First-principles data

IrS4Sn in P2/m, No. 10, ultrathin sheet, 1L nanosheet
functional: r2SCAN+D3(BJ)
density of states N(E) averaged over approximately EF ± 0.2 eV: 0.891 states/eV per atom

CHf2 in R-3m, No. 166
functional: HSE06
density of states N(E) averaged over approximately EF ± 0.2 eV: 0.481 states/eV per atom
⟨vF⟩: 4.712 10⁵ m/s